When Pd2Pt2CoNi (space group P4mm) (1 + 1 superlattice) is calculated with PET-OMat-S (machine-learned potential), the elastic Debye temperature θD is 318.3 K.
We ran r²SCAN on SrCaAg₂AsP (space group #156) ((1,1) superlattice) and found that its elastic Debye temperature θD is 300.8 K.
When Li3AgH4Se2S2 (space group P1) (1 + 1 superlattice) is calculated with PET-OMat-S (machine-learned potential), the elastic Debye temperature θD is 206.1 K.
We ran SevenNet-l3i5 (machine-learned potential) on Sr₂Al₂Sn₃ (space group #12) and found that its elastic Debye temperature θD is 177.6 K.
We ran PET-OMat-S (machine-learned potential) on IrSnS (space group #14) and found that its elastic Debye temperature θD is 350.7 K.
When Cs₂AuCuTe₂ (space group #12) is calculated with PET-OMat-S+D3(BJ) (machine-learned potential), the elastic Debye temperature θD is 84.58 K.
When Hf₂Zr₂RuRh₃ (space group #38) ((1,1) superlattice) is calculated with PET-OMat-S (machine-learned potential), the elastic Debye temperature θD is 294.0 K.
We ran GGA-PBEsol on Hf₂TaNbCr₈ (space group #115) ((1,1) superlattice) and found that its elastic Debye temperature θD is 398.4 K.
When Pd₄TeS (space group #187) ((1,1) superlattice) is calculated with r²SCAN, the elastic Debye temperature θD is 189.5 K.
When Cs2BaSrSb2 (space group Pccm) (1 + 1 superlattice) is calculated with GGA-PBEsol, the elastic Debye temperature θD is 111.1 K.
When SnPbSb₂O₄ICl (space group #8) ((2,2) superlattice) is calculated with GGA-PBEsol, the elastic Debye temperature θD is 227.4 K.
We ran GGA-PBEsol on HfZrCu₂Ga₂ (space group #187) ((2,2) superlattice) and found that its elastic Debye temperature θD is 373.9 K.